With r2SCAN+rVV10, we obtain for the reaction N (adatom) + Ge (top layer) → N (top layer) + Ge (adatom) (incorporation of an adatom) on clean Si(001)-2×1, with its top layer of Ge (2.36 nm² cell) a Hirshfeld charge of the N atom (as an adatom) of -0.33 e and a Hirshfeld charge of the N atom (in the top layer) of -0.33 e.
Calculations on a neutral N atom on Si's site in H/Si(001)-(2×1) surface (2.36 nm² cell) with r2SCAN+rVV10 (remark: includes a rearrangement of the surface; the dopant has lost some of that site's bonds) yield a Hirshfeld charge of the N atom (in the second atomic layer) of -0.33 e.